Simulation summary

When Ag8In3Sn [R3m] (uniaxial [0001] strain of +2%) is calculated with r2SCAN+SOC, the density of states within about 0.4 eV of the Fermi level is 0.333 states/eV per atom.
We ran r2SCAN on V3NbHf2N6 [P3m1] (in the Cr3NbHf2N6 lattice) and found that its density of states within about 0.4 eV of the Fermi level is 0.567 states/eV per atom.